hybrid DFT (HSE06) run on Rh4Ir, (110) surface slab, ~8 Å slab cut parallel to the {210} planes of the cubic parent structure finished: density of states within about 0.2 eV of the Fermi level = 0.994 states/eV per atom
DFT (LDA) run on PdPt4Ru (110) [P4/mmm, No. 123], thickness t = 7.7 Å finished: density of states within about 0.2 eV of the Fermi level = 1.452 states/eV per atom
DFT (r2SCAN) run on LaSn, (001) film, about 13 Å thick, with Sr for the outermost La finished: density of states within about 0.2 eV of the Fermi level = 0.817 states/eV per atom
hybrid DFT (HSE06) run on La4Cu2O [I4/mmm], (100) surface, 4.9 Å film finished: density of states within about 0.2 eV of the Fermi level = 0.986 states/eV per atom
DFT (LDA) run on SnPd2Ti, (110) surface slab, approximately 9 Å thick, with Pt on the outermost Pd sites finished: density of states within about 0.2 eV of the Fermi level = 0.779 states/eV per atom
DFT (PBEsol) run on RhRuZr4 (110) [P4/mmm, No. 123], thickness t = 9.3 Å finished: density of states within about 0.2 eV of the Fermi level = 0.951 states/eV per atom
DFT (r2SCAN) run on NiV2TiSi2 [R-3m, No. 166] finished: density of states within about 0.2 eV of the Fermi level = 0.796 states/eV per atom
N12 run on InNiPdY (110) [F-43m, No. 216], thickness t = 7.0 Å finished: density of states within about 0.2 eV of the Fermi level = 0.704 states/eV per atom
r²SCAN+SOC run on SnHgCa [P63mc, No. 186] finished: density of states within about 0.2 eV of the Fermi level = 0.115 states/eV per atom
OFR2 run on Ni6Sc2Si, (0001) surface slab, roughly 11 angstroms thick, using the ordered phase's crystallographic axes finished: density of states within about 0.2 eV of the Fermi level = 0.451 states/eV per atom
DFT (r2SCAN) run on In2AgNi2 [P3m1, No. 156] finished: density of states within about 0.2 eV of the Fermi level = 0.560 states/eV per atom
hybrid DFT (HSE06) run on AlZn7 (100) [I4/mmm, No. 139], thickness t = 3.9 Å finished: density of states within about 0.2 eV of the Fermi level = 0.362 states/eV per atom
hybrid DFT (HSE06) run on InPtMg (110) [F-43m, No. 216], thickness t = 13.4 Å finished: density of states within about 0.2 eV of the Fermi level = 0.456 states/eV per atom
WC run on Al2Ta3 [P4/mbm, No. 127] finished: density of states within about 0.2 eV of the Fermi level = 0.316 states/eV per atom
mBEEF run on FeTa5 (101) [P4/mmm, No. 123], thickness t = 12.1 Å finished: density of states within about 0.2 eV of the Fermi level = 0.921 states/eV per atom, spin polarisation near the Fermi level = -0.33 %, largest spin moment on one atom = 1.646 μB
hybrid DFT (HSE06) run on TaVC2 (100) [C2/m, No. 12], thickness t = 6.5 Å finished: density of states within about 0.2 eV of the Fermi level = 0.297 states/eV per atom
hybrid DFT (HSE06) run on Fe2CaSiP, (100) surface slab, approximately 8 Å thick, with Sr on the outermost Ca sites finished: density of states within about 0.2 eV of the Fermi level = 0.166 states/eV per atom, spin polarisation near the Fermi level = 61.46 %, largest spin moment on one atom = 2.786 μB
r²SCAN+SOC run on Ir2HfSc (110) [P4/mmm, No. 123], thickness t = 4.4 Å (remark: doubtful) finished: density of states within about 0.2 eV of the Fermi level = 0.657 states/eV per atom
DFT (PBEsol) run on PdNi2P, (010) film, about 8 Å thick (on the ordered crystal's own axes), with Li for the outermost Pd finished: density of states within about 0.2 eV of the Fermi level = 0.484 states/eV per atom
DFT (r2SCAN) run on Ta2W, (001) film, about 10 Å thick, with Ti for the outermost Ta finished: density of states within about 0.2 eV of the Fermi level = 0.792 states/eV per atom
WC run on GaAg6Au5, (001) surface slab, t_film ≈ 12 Å, surface ∥ parent {110}_tet, Cd replacing the outermost Ag finished: density of states within about 0.2 eV of the Fermi level = 0.297 states/eV per atom
optB86b-vdW run on RhU2C2 (001) [I4/mmm, No. 139], thickness t = 18.5 Å finished: density of states within about 0.2 eV of the Fermi level = 1.654 states/eV per atom, spin polarisation near the Fermi level = 58.12 %, largest spin moment on one atom = 1.233 μB
r²SCAN+D3(BJ)-ATM+SOC run on Pd2ZrSi2 (010) [Cmc21, No. 36], thickness t = 11.2 Å finished: density of states within about 0.2 eV of the Fermi level = 0.465 states/eV per atom
HSE12+SOC run on Cr2MoW3 (110) [P4/mmm, No. 123], thickness t = 6.5 Å finished: density of states within about 0.2 eV of the Fermi level = 0.511 states/eV per atom